Calculations on Na$_{2}$PaTi$_{2}$S$_{6}$ [C2/m] with r²SCAN yield a mean Bader effective charge Q$_{B}$ of Na of 0.87 e, a mean Bader effective charge Q$_{B}$ of Pa of 2.27 e, a mean Bader effective charge Q$_{B}$ of Ti of 1.67 e and a mean Bader effective charge Q$_{B}$ of S of -1.22 e. Calculations on NiRh$_{4}$CuIn$_{2}$ [P4/mmm] with r²SCAN yield a mean Bader effective charge Q$_{B}$ of Ni of 0.28 e, a mean Bader effective charge Q$_{B}$ of Rh of -0.48 e, a mean Bader effective charge Q$_{B}$ of Cu of 0.18 e and a mean Bader effective charge Q$_{B}$ of In of 0.72 e.